Computed values

a Si dangling bond (backed by three Si) near the interface of Al2O3 on Si(001), 0.5 Å into the Si from interface 2, the lower (001) face of Si against Al2O3, total charge 0, reaction: Si-F + H2O → Si-OH + HF by HISS (remark: one path at one site in one model; an end point may not be fully relaxed; the path dips below its end; not checked against measurements) → reaction energy (final less initial state) 0.47 eV
Si dangling bond backed by two C and one O near the interface of SiO2 on the (001) face of 3C-SiC, 0.8 Å into the 3C-SiC from interface 1, total charge 0, reaction: Si• + H2 → Si-H + H by r²SCAN+rVV10 (remark: one path at one site in one model; the reactants have a lower arrangement; the products have a lower arrangement; the same calculation in HSE06 missed its lab check) → reaction energy (final less initial state) 0.68 eV
ordinary bond between two As atoms in the near-interface region of Al2O3 on (001)-oriented, As-terminated GaAs, 1.5 Å into the GaAs from interface 2, the lower As-terminated (001) face of GaAs against Al2O3, total charge +1, reaction: among the atoms of As-H-As, a step that breaks As-H, As-As and O-Al and forms As-As, As-Al and O-H by r²SCAN (remark: one path at one site in one model; an end point may not be fully relaxed; the products have a lower arrangement; not checked against measurements) → reaction energy (final less initial state) 1.99 eV
SiO2 on pseudomorphic Si0.75Ge0.25(110) with the in-plane lattice constant of Si, Si dangling bond (backed by three Si, a centre of the Pb family) near the interface, 0.7 Å into the Si0.75Ge0.25 from interface 2, total charge 0, reaction: Si-H + HF → Si-F + H2 by HSE (remark: one path at one site in one model; an end point may not be fully relaxed; the path dips below its start; the products have a lower arrangement; not checked against measurements) → reaction energy (final less initial state) 0.12 eV